{"formula": "(1 0 0)-oriented BeTl2SiTe4 surface", "sg": "I-42m", "case": "thickness t = 8.3 Å", "xc": "MS0", "remark": "doubtful: it includes the strain energy of another functional's geometry", "surface energy γ [J/m^2]": 0.15}